Simulation summary

DFT-PBEsol predicts that a (001) slab of Au₆Cu₅Ni (Immm) (17.9 Å film) has a WF of 5.04 eV. rev-vdW-DF2 predicts that O₂SrTl₂ (R-3m) (remark: doubtful: it relaxed to a cell whose proportions differ from the given one's by over 8%) has a compression modulus of 36 GPa. DFT-r2SCAN predicts that the point defect C_P in silver thiophosphate (Pmn2₁) (1 in 4) has a unit cell dimension a of 7.499 Å, a unit-cell parameter b of 6.844 Å, a c-axis lattice parameter of 6.491 Å, an average distance from the dopant site to its 4 nearest neighbors of 1.845 Å and a per-atom volume change ΔV/V0 of -3.006 %. SevenNet-l3i5 (machine-learned potential) predicts that HfZr2TiO8 (C222) has a volume of 13.9 Å³/atom. DFT-PBEsol gives the point defect W_Ti (next to 1 Pd and 13 Ti) in PdTi₄ (I4/mmm) (1 in 20) a ΔE_sub of -0.29 eV. SOGGA11 predicts that substitutional vanadium on the titanium site in As₃Ti₄ (I-43d) (1 in 16) has an electronic density of states near the Fermi level (within about 0.4 eV) of 0.900 states/eV per atom. DFT-HSE06 gives a (100) film of Ti5Sn (about 8 Å thick, with Hf for the outermost Ti) a theoretical band gap of 0.00 eV. DFT-PBEsol gives a (11-20) slab of SbSc₂Se (R-3m) (9.9 Å film) a theoretical band gap of 0.00 eV. DFT (LDA) gives the neutral point defect V_Ga in ordered Sc₀.₇₅Ga₀.₂₅N (C2/m) (32-atom cell, from the pure elements) (remark: doubtful: it includes the strain energy of another functional's geometry) an energy of formation of 5.69 eV. DFT-r2SCAN gives IrLaNSi (P4/nmm) an electronic density of states near the Fermi level (within about 0.4 eV) of 0.308 states/eV per atom. DFT-HSE06 predicts that the point defect Sn_Pb in Br₂Cl₂In₂Pb (P-1) (1 in 5) (remark: doubtful: it includes the strain energy of another functional's geometry) has a ΔE_sub of 0.65 eV. TM predicts that the neutral point defect Fe_Au in AuFeSc₂ (P4/mmm) (32-atom cell, from the pure elements) (remark: doubtful: it includes the strain energy of another functional's geometry) has an energy of formation of 2.46 eV.